DFT results

Calculations on Cs3MgBr5 [I4/mcm, no. 140] (gap: HSE06, wavelength: 589, thickness: 500) with r2SCAN+rVV10 with independent particles and HSE06's gap, at 589 nm yield a refractive index at 589 nm (for photon energies below the direct gap) of 1.72 and a birefringence at 589 nm (if below the direct band gap) of 0.003.

Calculations on RbNa2BO3 [Pmmn, no. 59] (gap: G0W0, wavelength: 589, thickness: 500) with r2SCAN with independent particles and G0W0's gap, at 589 nm yield a refractive index at 589 nm (for photon energies below the direct gap) of 1.53 and a birefringence at 589 nm (if below the direct band gap) of 0.034.

With r2SCAN+U with independent particles and HSE06's gap, at 589 nm, we obtain for FeO [C2/m] (gap: HSE06, wavelength: 589, thickness: 500) a refractive index at 589 nm (for photon energies below the direct gap) of 1.86 and a birefringence at 589 nm (if below the direct band gap) of 0.132.

Calculations on NaGeCl3 [R-3, no. 148] (gap: G0W0, wavelength: 589, thickness: 500) with r2SCAN+rVV10 with independent particles and G0W0's gap, at 589 nm yield a refractive index at 589 nm (for photon energies below the direct gap) of 1.79 and a birefringence at 589 nm (if below the direct band gap) of 0.039.

Calculations on KLiS2O7 [P1, no. 1] (gap: HSE06, wavelength: 589, thickness: 500) with r2SCAN with independent particles and HSE06's gap, at 589 nm yield a refractive index at 589 nm (for photon energies below the direct gap) of 1.51 and a birefringence at 589 nm (if below the direct band gap) of 0.010.

With r2SCAN+rVV10 with independent particles and HSE06's gap, at 589 nm, we obtain for Bi2O2(SeO3) [Cc, no. 9] (gap: HSE06, wavelength: 589, thickness: 500) a refractive index at 589 nm (for photon energies below the direct gap) of 2.40 and a birefringence at 589 nm (if below the direct band gap) of 0.044.

With r2SCAN with independent particles and HSE06's gap, at 589 nm, we obtain for RbKO [P4/nmm] (gap: HSE06, wavelength: 589, thickness: 500) a refractive index at 589 nm (for photon energies below the direct gap) of 1.80 and a birefringence at 589 nm (if below the direct band gap) of 0.040.

Calculations on TaVH2Se4 [P-6m2, no. 187] (gap: HSE06, wavelength: 589, thickness: 500) with r2SCAN+rVV10 with independent particles and HSE06's gap, at 589 nm yield a refractive index at 589 nm (for photon energies below the direct gap) of 3.91 and a birefringence at 589 nm (if below the direct band gap) of 0.727.

Calculations on ZnIn2S4 [Pc] (gap: HSE06, wavelength: 589, thickness: 500) with r2SCAN+rVV10 with independent particles and HSE06's gap, at 589 nm yield a refractive index at 589 nm (for photon energies below the direct gap) of 2.49 and a birefringence at 589 nm (if below the direct band gap) of 0.032.

Calculations on BaAlH5 [Pna2_1, no. 33] (gap: G0W0, wavelength: 589, thickness: 500) with r2SCAN with independent particles and G0W0's gap, at 589 nm yield a refractive index at 589 nm (for photon energies below the direct gap) of 1.98 and a birefringence at 589 nm (if below the direct band gap) of 0.009.

With PBE with independent particles and HSE06's gap, at 589 nm, we obtain for NaTbS2 [R-3m, no. 166] (gap: HSE06, wavelength: 589, thickness: 500) (remark: 4f levels left out) a refractive index at 589 nm (for photon energies below the direct gap) of 2.42 and a birefringence at 589 nm (if below the direct band gap) of 0.160.

With r2SCAN with independent particles and HSE06's gap, at 589 nm, we obtain for KP4N7 [Pnma, no. 62] (gap: HSE06, wavelength: 589, thickness: 500) a refractive index at 589 nm (for photon energies below the direct gap) of 1.96 and a birefringence at 589 nm (if below the direct band gap) of 0.041.

With r2SCAN+U with independent particles and HSE06's gap, at 589 nm, we obtain for VO2 [P-62c, no. 190] (gap: HSE06, wavelength: 589, thickness: 500) a refractive index at 589 nm (for photon energies below the direct gap) of 2.08 and a birefringence at 589 nm (if below the direct band gap) of 0.099.

Calculations on Pa2O4S [R-3m, no. 166] (gap: HSE06, wavelength: 589, thickness: 500) with r2SCAN with independent particles and HSE06's gap, at 589 nm yield a refractive index at 589 nm (for photon energies below the direct gap) of 3.17 and a birefringence at 589 nm (if below the direct band gap) of 0.017.

With r2SCAN with independent particles and HSE06's gap, at 589 nm, we obtain for LiAlSeBr2 [Cc, no. 9] (gap: HSE06, wavelength: 589, thickness: 500) a refractive index at 589 nm (for photon energies below the direct gap) of 1.94 and a birefringence at 589 nm (if below the direct band gap) of 0.081.

With r2SCAN+rVV10 with independent particles and HSE06's gap, at 589 nm, we obtain for CsPbBiBr6 [P2_1, no. 4] (gap: HSE06, wavelength: 589, thickness: 500) a refractive index at 589 nm (for photon energies below the direct gap) of 2.25 and a birefringence at 589 nm (if below the direct band gap) of 0.038.

With r2SCAN with independent particles and HSE06's gap, at 589 nm, we obtain for Na2Li3B5O10 [P2_1/c, no. 14] (gap: HSE06, wavelength: 589, thickness: 500) a refractive index at 589 nm (for photon energies below the direct gap) of 1.57 and a birefringence at 589 nm (if below the direct band gap) of 0.111.

Calculations on KAlTiO4 [P-3, no. 147] (gap: HSE06, wavelength: 589, thickness: 500) with r2SCAN with independent particles and HSE06's gap, at 589 nm yield a refractive index at 589 nm (for photon energies below the direct gap) of 1.71 and a birefringence at 589 nm (if below the direct band gap) of 0.012.

Calculations on SrH2 [Fm-3m, no. 225] (gap: HSE06, wavelength: 589, thickness: 500) with r2SCAN with independent particles and HSE06's gap, at 589 nm yield a refractive index at 589 nm (for photon energies below the direct gap) of 1.83 and a birefringence at 589 nm (if below the direct band gap) of 0.000.

Calculations on LuInN2 [R-3m, no. 166] (gap: HSE06, wavelength: 589, thickness: 500) with r2SCAN with independent particles and HSE06's gap, at 589 nm yield a refractive index at 589 nm (for photon energies below the direct gap) of 2.81 and a birefringence at 589 nm (if below the direct band gap) of 0.087.

Calculations on Cs3PO3S [P21/m] (gap: HSE06, wavelength: 589, thickness: 500) with r2SCAN with independent particles and HSE06's gap, at 589 nm yield a refractive index at 589 nm (for photon energies below the direct gap) of 1.78 and a birefringence at 589 nm (if below the direct band gap) of 0.062.

With r2SCAN+rVV10 with independent particles and HSE06's gap, at 589 nm, we obtain for Cs3Cd2F7 [I4/mmm, no. 139] (gap: HSE06, wavelength: 589, thickness: 500) a refractive index at 589 nm (for photon energies below the direct gap) of 1.57 and a birefringence at 589 nm (if below the direct band gap) of 0.003.

With r2SCAN with independent particles and HSE06's gap, at 589 nm, we obtain for Ba2LuNbO6 [C2/m] (gap: HSE06, wavelength: 589, thickness: 500) a refractive index at 589 nm (for photon energies below the direct gap) of 2.12 and a birefringence at 589 nm (if below the direct band gap) of 0.001.

Calculations on LuAlO3 [Pnma, no. 62] (gap: G0W0, wavelength: 589, thickness: 500) with r2SCAN with independent particles and G0W0's gap, at 589 nm yield a refractive index at 589 nm (for photon energies below the direct gap) of 1.89 and a birefringence at 589 nm (if below the direct band gap) of 0.029.